Calculated properties

Cu (space group Fm3̄m), substitutional Ru-F pair (both on Cu sites), 108-site supercell, 2.90 Å apart, on lattice sites 2.53 Å apart, sharing no host neighbours by PBEsol on rescaled r2SCAN geometries (remark: the same calculation in r2SCAN missed its lab check on indium's pairs in Cu and Ag) -> binding energy (positive if they attract) -0.173 eV
K adatom on a free-standing 1T-HfS₂ monolayer containing a single top-layer S vacancy by HSE06+rVV10 on r2SCAN+rVV10 geometries (remark: the same calculation in r2SCAN+rVV10 missed its lab check; a site away from the opening is lower) -> binding energy (at its deepest site, against the free atom, positive if bound) 2.50 eV, energy relative to an adatom on the pristine sheet (at its deepest site) 0.16 eV
one Ga atom on free-standing nanoporous graphene with a H-terminated one-ring pore (6 C atoms removed, 6 rim atoms each bonded to one H) by rev-vdW-DF2 on r2SCAN+rVV10 geometries (remark: the same calculation in r2SCAN+rVV10 missed its lab check) -> binding energy (at its deepest site, against the free atom, positive if bound) 1.16 eV, energy relative to the free atom (at the transition state for passing through) 0.64 eV, energy relative to an adatom on the pristine sheet (at its deepest site) -0.14 eV, energy relative to an adatom on the pristine sheet (at the transition state for passing through) 1.66 eV
lone tantalum adatom on suspended monolayer 1H-MoS₂ with a molybdenum monovacancy by rev-vdW-DF2 on r2SCAN+rVV10 geometries (remark: the same calculation in r2SCAN+rVV10 missed its lab check) -> binding energy (at its deepest site, against the free atom, positive if bound) 15.63 eV, energy relative to an adatom on the pristine sheet (at its deepest site) -12.46 eV
single Na atom on freestanding graphene with a V3 defect by r2SCAN+rVV10 (remark: this method missed its lab check) -> binding energy (at its deepest site, against the free atom, positive if bound) 2.42 eV, energy relative to the free atom (at the transition state for passing through) -0.65 eV, energy relative to bulk Na (at its deepest site) -1.28 eV, energy relative to bulk Na (at the transition state for passing through) 0.48 eV, energy relative to an adatom on the pristine sheet (at its deepest site) -1.49 eV, energy relative to an adatom on the pristine sheet (at the transition state for passing through) 0.27 eV
lone sodium adatom on suspended monolayer 1H-TaS₂ with a tantalum monovacancy by rev-vdW-DF2 (remark: the same calculation in r2SCAN+rVV10 missed its lab check) -> binding energy (at its deepest site, against the free atom, positive if bound) 3.09 eV, energy relative to the free atom (at the transition state for passing through) -2.31 eV, energy relative to bulk Na (at its deepest site) -2.07 eV, energy relative to bulk Na (at the transition state for passing through) -1.30 eV, energy relative to an adatom on the pristine sheet (at its deepest site) -0.07 eV, energy relative to an adatom on the pristine sheet (at the transition state for passing through) 0.70 eV
Ti single atom on pristine 1H-phase MoTe₂ monolayer, free-standing by rev-vdW-DF2 on r2SCAN+rVV10 geometries (remark: the same calculation in r2SCAN+rVV10 missed its lab check) -> binding energy (at its deepest site, against the free atom, positive if bound) 4.78 eV, energy relative to the free atom (at the transition state for passing through) -1.59 eV
Li on free-standing 1L h-BN with a V_B under +6% biaxial strain (tensile) by rev-vdW-DF2 on r2SCAN+rVV10 geometries (remark: the same calculation in r2SCAN+rVV10 missed its lab check) -> binding energy (at its deepest site, against the free atom, positive if bound) 5.13 eV, energy relative to the free atom (at the transition state for passing through) -4.51 eV, energy relative to an adatom on the pristine sheet (at its deepest site) -4.93 eV, energy relative to an adatom on the pristine sheet (at the transition state for passing through) -4.32 eV
Na single atom on pristine 1H-phase MoS₂ monolayer, free-standing by HSE06+rVV10 on r2SCAN+rVV10 geometries (remark: the same calculation in r2SCAN+rVV10 missed its lab check) -> binding energy (at its deepest site, against the free atom, positive if bound) 1.46 eV, energy relative to the free atom (at the transition state for passing through) 6.43 eV
one Pd atom on free-standing monolayer h-BN with a single B vacancy, at 4% biaxial tension by HSE06+rVV10 on r2SCAN+rVV10 geometries (remark: the same calculation in r2SCAN+rVV10 missed its lab check) -> binding energy (at its deepest site, against the free atom, positive if bound) 5.62 eV, energy relative to the free atom (at the transition state for passing through) -4.64 eV, energy relative to an adatom on the pristine sheet (at its deepest site) -4.44 eV, energy relative to an adatom on the pristine sheet (at the transition state for passing through) -3.46 eV
one Zn atom on free-standing monolayer 1H-MoSe2 with one Mo vacancy by rev-vdW-DF2 on r2SCAN+rVV10 geometries (remark: the same calculation in r2SCAN+rVV10 missed its lab check) -> binding energy (at its deepest site, against the free atom, positive if bound) 2.43 eV, energy relative to the free atom (at the transition state for passing through) -2.43 eV, energy relative to an adatom on the pristine sheet (at its deepest site) -2.29 eV, energy relative to an adatom on the pristine sheet (at the transition state for passing through) -2.28 eV
Mo (space group Im3̄m), Al_Mo-C_i pair, 108-site cell, d_pair = 3.53 Å, 2 host neighbors in common, CN(C–Mo) = 6 by r2SCAN meta-GGA (remark: not checked against measurements; the interaction reaches far, so further shells and periodic images may matter) -> binding energy (positive if they attract) 0.154 eV